Computed values

tellurium (Te) (Pm$\bar{3}$m), at 2 gigapascals | DFT-LDA | mean density of states in a window of roughly ±0.2 eV centred on E$_F$ 0.526 states/eV per atom | mean Fermi speed 16.46 10⁵ m/s
chromium antimony trisulfide (CrSbS$_3$), two-dimensional structure | WC | mean density of states in a window of roughly ±0.2 eV centred on E$_F$ 0.447 states/eV per atom | electron spin polarization in an energy window around E$_F$ 96.96 % | maximum spin magnetic moment on a single atom 3.143 Bohr magnetons
WMo$_2$GeSi$_5$ (Cm), -3.6% strain along [010], no Poisson relaxation | GGA-PBEsol | mean density of states in a window of roughly ±0.2 eV centred on E$_F$ 0.097 states/eV per atom | energy relative to the unstrained structure 27.96 meV atom⁻¹ | applied uniaxial stress (σ > 0 for tension) -19.03 GPa
CoSbO$_4$ (I$\bar{4}$m2), +1.6% equibiaxial strain in (100) | DFT-LDA | mean density of states in a window of roughly ±0.2 eV centred on E$_F$ 0.430 states/eV per atom | electron spin polarization in an energy window around E$_F$ -55.66 %
CaPbZrNbO$_6$ (P4mm), at 5 gigapascals | r²SCAN | mean density of states in a window of roughly ±0.2 eV centred on E$_F$ 0.304 states/eV per atom
CaF2-type nickel disilicide, at 12 gigapascals | GGA-PBEsol | mean density of states in a window of roughly ±0.2 eV centred on E$_F$ 0.286 states/eV per atom | mean Fermi speed 6.250 10⁵ m/s
Ag2Pb (Fm-3m) | GGA-PBE | mean density of states in a window of roughly ±0.2 eV centred on E$_F$ 0.416 states/eV per atom | mean Fermi speed 10.03 10⁵ m/s | elastic stiffness c11 42.18 GPa | elastic stiffness c12 49.09 GPa | elastic stiffness c44 -7.53 GPa
Co4AgCu3 (I4/mmm), +1.6% uniaxial strain along [001] | DFT-LDA | mean density of states in a window of roughly ±0.2 eV centred on E$_F$ 1.042 states/eV per atom | electron spin polarization in an energy window around E$_F$ -72.62 % | maximum spin magnetic moment on a single atom 1.757 Bohr magnetons
rutile-type iridium oxide, under biaxial strain of +1.5% in the (110) plane, other dimensions fixed | SCAN | mean density of states in a window of roughly ±0.2 eV centred on E$_F$ 0.512 states/eV per atom
PbSnCdSe$_3$ (I4mm), at 4 gigapascals | DFT-LDA | mean density of states in a window of roughly ±0.2 eV centred on E$_F$ 0.080 states/eV per atom
B2 MgAg, at 6 gigapascals | GGA-PBE | mean density of states in a window of roughly ±0.2 eV centred on E$_F$ 0.262 states/eV per atom | mean Fermi speed 13.44 10⁵ m/s
Si$_5$C$_3$ (Cm), +2.25% [001]/[010] shear strain | optB88-vdW | mean density of states in a window of roughly ±0.2 eV centred on E$_F$ 0.100 states/eV per atom | energy relative to the unstrained structure 2.550 meV atom⁻¹ | shear stress τ 2.903 GPa